Compound  Symmetry  Case  Theory  Remark  Energy relative to the P2/m order [meV/atom]
PdNiMgSrSi<sub>2</sub>  P2<sub>1</sub>/m, no. 11  -  MS-PBEl  doubtful: it includes the strain energy of another functional's geometry  0.961
TaZrMg<sub>2</sub>N<sub>4</sub>  Imma, no. 74  Imma atomic arrangement with 46% mixed pairs  r²SCAN+SOC  doubtful: it includes the strain energy of another functional's geometry  -5.673
SrMgSn2Se4  Imma  Imma order with 62% unlike pairs  HSE06  doubtful: it includes the strain energy of another functional's geometry  -18.98
CrV<sub>2</sub>TiN<sub>4</sub>  Imma, no. 74  Imma atomic arrangement with 62% mixed pairs  SOGGA  doubtful: it includes the strain energy of another functional's geometry  -17.73
SrCaPb2Te4  Cmmm  -  PBEsol  -  -27.54
PbCaSrBaSe<sub>4</sub>  P1, no. 1  -  HSE06  -  -7.031
PbCdLi<sub>2</sub>O<sub>4</sub>  Imma, no. 74  Imma atomic arrangement with 62% mixed pairs  PBEsol+D3(BJ)  doubtful: it includes the strain energy of another functional's geometry  94.24
SrCd2YTe4  Imma  Imma order with 46% unlike pairs  HSE06  doubtful: it includes the strain energy of another functional's geometry  -0.152